Calculated properties

Compound; Space group; System; Method; Computed band gap E_g [eV]
MgGaAs; C2, monoclinic; -; HISS+SOC; 0.61
BaLaS2F; P4/nmm; (100) surface, 8.3 Å film; DFT-HSE06; 2.47
Zr3Fe2Au; -; (101) film, about 9 Å thick (on the ordered crystal's own axes), with Co for the outermost Fe; DFT-r2SCAN; 0.00
BeZn3Se4; R3m, rhombohedral; (11-20) face, 3.9 Å thick; DFT-HSE06; 3.74
K3Rb5Pd4S4Se4; P1, triclinic; -; DFT-HSE06; 2.07
IrB (iridium monoboride); Pnma, orthorhombic; (010) face, 7.7 Å thick; HSEsol; 0.00
BiSb3Te6; -; slab cut parallel to the (010) plane, thickness ≈ 8 Å, indices referred to the ordered cell, S substituted for the outermost Te; DFT-PBEsol; 0.55
HfTi5In6; Immm, orthorhombic; -; HSE12; 0.00
InAsO4 (indium(III) arsenate); I4_1/amd, tetragonal; (100) face, 10.3 Å thick; DFT-HSE06; 3.64
PbSnSe2; R-3m, rhombohedral; (11-20) face, 6.4 Å thick; optB88-vdW; 0.00
Ga2V2O7; C2/m, monoclinic; (010) face, 12.8 Å thick; DFT-HSE06; 1.90
barytocalcite BaCaC2O6; -; (010) face, 5.2 Å thick; DFT-PBEsol; 4.09
LaAgOSe; P4/nmm, tetragonal; -; HISS; 2.59
NaLi5O6; R32, rhombohedral; -; r2SCAN50; 8.20
La4RuZn2; C2/m, monoclinic; -; HSEsol; 0.00
TaCo3; P6_3/mmc, hexagonal; (10-10) face, 8.8 Å thick; DFT-HSE06; 0.00
LiYbPb; -; slab cut parallel to the (11-20) plane, with a thickness of about 10 Å; HISS; 0.00
Nb4NiP; P4/mcc, tetragonal; -; HISS; 0.00
YPdBC; P4/nmm, tetragonal; (100) face, 11.1 Å thick; BEEF-vdW; 0.00
Sr2GeAsSb; P-1, triclinic; (100) face, 13.5 Å thick; HISS+SOC; 0.97
BaAs2P; C2/m, monoclinic; -; HSEsol; 0.91
Hf2TiCrN4; I-4m2, tetragonal; (100) face, 8.8 Å thick; DFT-HSE06; 0.00
CaAu2Si2; -; slab cut parallel to the (100) plane, t ≈ 11 Å, outermost Au atoms replaced with Ag; DFT (LDA); 0.00
Ba2Zn2Se3S; Pm, monoclinic; -; DFT-PBEsol; 2.01